Calculations on interstitial hydrogen close to the interface of a HfO$_2$/SiO$_2$ bilayer on (001)-oriented Si$_{0.75}$Ge$_{0.25}$ biaxially strained to the Si lattice constant (1.3 Å into the amorphous SiO2 from interface 1, the upper (001) face of Si0.75Ge0.25 against SiO2, bonded to 1 Si at charge +1, bonded to 1 Si at charge -1) with HSE06 (remark: one site in one model; a metastable level; its rebonding leaves an atom further out short of a bond; not converged with the cell's size; this method missed its lab check) yield an ε$_{vert}$(0→+1) − E$_{VBM}$(Si$_{0.75}$Ge$_{0.25}$) of 0.09 eV, a lattice relaxation energy following the vertical 0 → +1 transition of 0.05 eV and a mass-weighted displacement ΔQ between charge states +1 and 0 of 2.0 amu^½ Å.